First-principles data

1. PtPdGe in I-4m2, tetragonal: LDA density of states within about 0.4 eV of the Fermi level 0.313 states/eV per atom
2. SnAg2Pd3 in P2/m, monoclinic, Pt substitutional on Pd (next to 6 Ag, 4 Pd and 2 Sn), 1/12 substitution: GGA-PBEsol density of states within about 0.4 eV of the Fermi level 0.330 states/eV per atom
3. MgLaZn in P-62m: MACE-MPA-0 (machine-learned potential) elastic constant C44 34.87 GPa, Poisson's ratio (Hill average) 0.278, longitudinal speed of sound in a polycrystal 3.855 km/s, transverse speed of sound in a polycrystal 2.139 km/s, elastic Debye temperature 241.0 K
4. Cr3CN (110) surface in Cmcm, orthorhombic, 10.5 Å thick: LDA work function 4.50 eV
5. UCuBi2 in P4/nmm, (100) surface, 9.0 Å film: PET-OMat-S (machine-learned potential) (remark: not the ground state) surface energy 0.68 J/m²
6. PtRu2Ti3 (101) surface in P4/mmm, tetragonal, 11.7 Å thick: MACE-MPA-0 (machine-learned potential) surface energy 2.28 J/m²
7. CaCsBr3 (100) surface in Cmcm, orthorhombic, 8.6 Å thick: GGA-PBEsol calculated band gap 3.55 eV
8. IrPS3Se in P-1, triclinic, Bi substitutional on Se, 1/6 substitution: TM (remark: doubtful: it includes the strain energy of another functional's geometry) substitution energy 1.48 eV
9. VTiS3 (100) surface in P21/m, monoclinic, 11.4 Å thick: r²SCAN (remark: doubtful) calculated band gap 0.00 eV
10. Al3In3As2Sb4 in Cm, monoclinic, Te substitutional on Sb (site 4 of 4), doped with 6.25% tellurium: LDA calculated gap between filled and empty levels 0.000 eV
11. β-InSe, Nb substitutional on In, 1/16 substitution: GGA-PBEsol (remark: doubtful: the moment doesn't fit the electron count, so bands are partly filled on this k-mesh) calculated gap between filled and empty levels 0.000 eV
12. Rh8Cu in I4/mmm, (110) surface, 11.3 Å film: HSE work function 5.08 eV
13. Ta2Cu3Tl3S8 in P1, triclinic: HSE calculated widest gap near the Fermi level 2.885 eV, calculated gap between filled and empty levels 2.885 eV
14. TiTl2LiCl6 in R-3, rhombohedral: r²SCAN formation energy -1.67 eV per atom
15. Zn3Ca2 (100) surface in Immm, orthorhombic, 8.8 Å thick: PET-OMAD-S (machine-learned potential) surface energy 0.78 J/m²
16. CuSc8C4 in P-1, triclinic, Hf substitutional on Sc (site 1 of 2), 1/16 substitution: LDA density of states within about 0.4 eV of the Fermi level 0.847 states/eV per atom
17. Mg3Zr in P4/mmm: r²SCAN lattice constant a 3.183 Å, lattice constant c 8.769 Å
18. Ta2HfGe2 (101) surface in P4/mbm, tetragonal, 12.5 Å thick: HSE calculated band gap 0.00 eV
19. SnHgAg2S3Se in Cm, monoclinic, Cl substitutional on S (site 1 of 2), 1/12 substitution: r²SCAN calculated gap between filled and empty levels 0.000 eV
20. ordered GaP0.5Sb0.5 in P1, triclinic, In substitutional on Ga (site 4 of 6), 1/12 substitution: optB88-vdW (remark: doubtful: it includes the strain energy of another functional's geometry) substitution energy 0.37 eV
21. MgAg2TiSe4 in I-4, (100) surface, 11.8 Å film: HISS calculated smallest direct gap 2.589 eV
22. InCuAu3 (001) surface in P21/c, monoclinic, 4.2 Å thick: GGA-PBEsol surface energy 0.97 J/m²
23. PtZnCaGe2 in I-4m2, tetragonal: r²SCAN lattice constant a 4.184 Å, lattice constant c 10.61 Å, density 7.973 g/cm³, mean distance to the nearest neighbour 2.641 Å, shortest distance between two atoms 2.473 Å
24. AlCoMn2 (110) surface in P4mm, tetragonal, 4.0 Å thick: r²SCAN (remark: doubtful) spin polarisation near the Fermi level -13.95 %